orthorhombic ruthenium diboride, (100) biaxial strain, ε = -1%
functional: PBEsol
remark: without LO-TO splitting
highest-frequency Γ mode without LO–TO splitting: 841 cm-1